First-principles data

Within r²SCAN+rVV10, tetragonal KNaLi2Mg2Si2S8 in P-4, #81 is found to have a ρ of 2.16 g cm⁻³, a signed distance to the hull of all other phases (positive above) of 15 meV/atom and a cohesive energy per atom of 4.04 eV per atom.